Computed values

Q: What does HSE give for Mg2Pt3Pd2 in C2/m?
A: The N(E) within ~0.4 eV of EF is 0.436 states/eV per atom.

Task: estimate the HSE result for substitutional silver on the iridium site (site 2 of 3) in La2Ir5B4 in Fmmm (substitution level 1/15).
Answer: N(E) within ~0.4 eV of EF 0.276 states/eV per atom

Task: estimate the r²SCAN+rVV10 result for NiCuSn2 in Pmma.
Answer: N(E) within ~0.4 eV of EF 0.464 states/eV per atom

Task: estimate the LDA result for Ga substituting for Al (11-fold site) in IrAl3 in P63/mmc (16.7% Ga).
Answer: N(E) within ~0.4 eV of EF 0.248 states/eV per atom

Q: What does HSE give for Zr2VCo3 in P63/mmc?
A: The N(E) within ~0.4 eV of EF is 0.640 states/eV per atom.

Q: What does rev-vdW-DF2 give for a neutral palladium vacancy in PdAuO2 in P63/mmc (supercell size: 32 atoms)?
A: The N(E) within ~0.4 eV of EF is 0.478 states/eV per atom.

Task: estimate the r²SCAN+rVV10 result for ZrInSb2 in Amm2.
Answer: N(E) within ~0.4 eV of EF 0.323 states/eV per atom

Q: What does v2-sregTM give for VSn2TaTe5Se3 in Pm?
A: The N(E) within ~0.4 eV of EF is 0.480 states/eV per atom.

Task: estimate the GGA-PBEsol result for Ti5Pt in P2/m.
Answer: N(E) within ~0.4 eV of EF 1.335 states/eV per atom, GH 38.24 GPa, VRH Young's modulus 105.4 GPa, Poisson's ratio (Voigt–Reuss–Hill average) 0.378, longitudinal sound velocity vl (polycrystalline) 5.074 km s⁻¹ and polycrystalline transverse sound velocity 2.251 km s⁻¹

Task: estimate the HSE result for MgScIrNi in F-43m.
Answer: N(E) within ~0.4 eV of EF 0.327 states/eV per atom

Q: What does HSE give for a neutral Pd interstitial in PdNb2S6 in C2/m (27-atom cell)?
A: The N(E) within ~0.4 eV of EF is 0.186 states/eV per atom.

Q: What does AM05 give for substitutional silicon on the arsenic site in U2AsN2 in P-3m1 (25% Si doping)?
A: The N(E) within ~0.4 eV of EF is 1.698 states/eV per atom, the degree of spin polarisation around EF is 47.22 %, the total spin magnetic moment of the cell is 8.963 Bohr magnetons and the highest spin moment of any atom is 1.194 Bohr magnetons.

Task: estimate the HSE03 result for Mg3RhAg2 in P-3m1.
Answer: N(E) within ~0.4 eV of EF 0.274 states/eV per atom

Task: estimate the optPBE-vdW result for Ga substituting for Sn in La3Sn4Bi in I4/mcm (1 in 16).
Answer: N(E) within ~0.4 eV of EF 0.587 states/eV per atom

Task: estimate the rev-vdW-DF2 result for a neutral W vacancy in TaW2Mo3 in P4/mmm (24-atom cell).
Answer: N(E) within ~0.4 eV of EF 0.689 states/eV per atom

Task: estimate the GGA-PBEsol result for FePt2Ni in P4/mmm.
Answer: N(E) within ~0.4 eV of EF 0.956 states/eV per atom, degree of spin polarisation around EF -51.07 % and highest spin moment of any atom 3.172 Bohr magnetons

Task: estimate the GGA-PBEsol result for substitutional nickel on the tungsten site (next to 8 W) in FeW3 in Fm-3m (substitution level 1/24).
Answer: N(E) within ~0.4 eV of EF 0.811 states/eV per atom, degree of spin polarisation around EF 24.01 %, total spin magnetic moment of the cell 14.57 Bohr magnetons and highest spin moment of any atom 1.828 Bohr magnetons

Task: estimate the r²SCAN result for Zn substituting for Ni in LaNiP in P63/mmc (1 in 12).
Answer: N(E) within ~0.4 eV of EF 0.539 states/eV per atom

Task: estimate the r²SCAN result for substitutional beryllium on the copper site (site 2 of 3) in Cu2C3S3 in P-1 (substitution level 1/8).
Answer: N(E) within ~0.4 eV of EF 0.220 states/eV per atom

Task: estimate the SOGGA result for substitutional aluminum on the platinum site (12-fold site) in CrPt5As in P4/mmm (substitution level 1/20).
Answer: N(E) within ~0.4 eV of EF 0.756 states/eV per atom, degree of spin polarisation around EF 59.25 %, total spin magnetic moment of the cell 13.27 Bohr magnetons and highest spin moment of any atom 2.872 Bohr magnetons

Q: What does HSE give for the neutral indium self-interstitial in La6In2C in Fm-3m (supercell size: 36 atoms)?
A: The N(E) within ~0.4 eV of EF is 0.700 states/eV per atom.

Q: What does r²SCAN give for a neutral lanthanum-on-rhodium antisite defect in La2Rh3Ge in R-3m (supercell size: 24 atoms)?
A: The N(E) within ~0.4 eV of EF is 0.547 states/eV per atom.

Task: estimate the r²SCAN+D3(BJ) result for 1T-niobium disulfide.
Answer: N(E) within ~0.4 eV of EF 0.515 states/eV per atom, GH 32.97 GPa, VRH Young's modulus 80.18 GPa, stiffness matrix element C11 162.9 GPa, stiffness matrix element C12 38.21 GPa and stiffness matrix element C13 11.21 GPa

Task: estimate the r²SCAN+D3(BJ) result for substitutional arsenic on the tellurium site (site 1 of 4) in WMoTe4 in Pmn21 (6.25% As doping).
Answer: N(E) within ~0.4 eV of EF 0.270 states/eV per atom

Q: What does optB88-vdW give for SrZn2GeSi in I4mm?
A: The N(E) within ~0.4 eV of EF is 0.214 states/eV per atom.

Task: estimate the GGA-PBEsol result for substitutional antimony on the selenium site (next to 3 Cr and 1 Mn) in AgCr4MnSe8 in I-4m2 (substitution level 1/16).
Answer: N(E) within ~0.4 eV of EF 0.276 states/eV per atom, degree of spin polarisation around EF 78.96 %, total spin magnetic moment of the cell 31 Bohr magnetons and highest spin moment of any atom 4.005 Bohr magnetons

Task: estimate the HSE result for substitutional boron on the carbon site (site 1 of 2) in Ti6C3N2 in C2/m (substitution level 1/9).
Answer: N(E) within ~0.4 eV of EF 0.278 states/eV per atom

Q: What does GGA-PBEsol give for a neutral lanthanum vacancy (next to 3 S and 3 Se) in La3Se2S in P-3m1 (supercell size: 24 atoms)?
A: The N(E) within ~0.4 eV of EF is 0.505 states/eV per atom.

Task: estimate the LDA result for a neutral lanthanum-on-magnesium antisite defect in MgLa2Y in P4mm (supercell size: 32 atoms).
Answer: N(E) within ~0.4 eV of EF 1.293 states/eV per atom

Task: estimate the HSE result for a neutral bismuth-on-arsenic antisite defect in Sc4AsSb2Bi in P2/m (supercell size: 32 atoms).
Answer: N(E) within ~0.4 eV of EF 0.126 states/eV per atom

Q: What does HSE give for a neutral niobium-on-gold antisite defect in Nb5Au2 in I4/mmm (supercell size: 35 atoms)?
A: The N(E) within ~0.4 eV of EF is 0.725 states/eV per atom.

Q: What does AM05 give for a neutral Sc-on-Se antisite (site 1 of 3) in Sc5TeSe5 in P-1 (33-atom cell)?
A: The N(E) within ~0.4 eV of EF is 0.596 states/eV per atom.